1. rhombohedral PtCo₃Rh (R3m), -0.8% biaxial strain in the (0001) plane: MACE-MPA-0 (machine-learned potential) strain energy per atom 2.494 meV atom⁻¹, average in-plane stress (tensile positive) -3.942 GPa
2. trigonal ZnCu₅ (P-3m1): DFT (PBEsol) DOS near E_F (about ±0.2 eV) 0.296 states/eV per atom